Calculated properties

* GeSiC (P3m1), -3% uniaxial strain along [0001], other dimensions held: MACE-MPA-0 (machine-learned potential) lowest optical phonon frequency at Γ (imaginary shown as negative) 85.59 1/cm
* intermetallic RhPdZnAl (P4mm): DFT-HSE06 bulk modulus B_0 176 GPa
* SrInFeF6 (P3m1): DFT-r2SCAN heat of formation -2.92 eV atom⁻¹
* Mg2SSe (R-3m): DFT-PBEsol Hill-averaged shear modulus G_H 49.08 GPa, VRH Young's modulus 119.9 GPa, elastic stiffness coefficient c11 136.7 GPa, elastic stiffness coefficient c12 39.13 GPa, elastic stiffness coefficient c13 39.42 GPa
* Nd₂W₂O₉ (neodymium tungsten oxide) (P1̄): DFT-PBEsol net spin moment 0.46 Bohr magnetons per atom
* intermetallic Zn₃Al (C2/m), +1% biaxial strain in the (010) plane: HISS (remark: doubtful: the k-mesh, or the interpolation on it, may be too coarse) ΔE vs. the undeformed cell 0.910 meV/atom, average of the two in-plane principal stresses (tension taken as positive) 0.477 GPa
* CGe₂Si₅ (P3m1): DFT (LDA) D(E) averaged from about 0.2 eV below to about 0.2 eV above E_F 0.072 states/eV per atom
* Cs2AgBiBr6 (Fm-3m), +1.5% biaxial strain in the (001) plane: LAK theoretical band gap 1.90 eV [expt.: unstrained Cs2AgBiBr6 (elpasolite (double perovskite), Fm-3m): band gap 2.19 eV (powder, indirect)]